{"compound": "Ca2BiI", "space_group": "R-3m, #166", "method": "r²SCAN", "elastic stiffness constant C13 [GPa]": 14.69, "elastic stiffness constant C33 [GPa]": 38.53, "elastic stiffness constant C44 [GPa]": 13.14, "Hill-averaged Poisson ratio": 0.259, "longitudinal wave speed cL in a polycrystal [km/s]": 3.082, "vt (polycrystal) [km/s]": 1.757}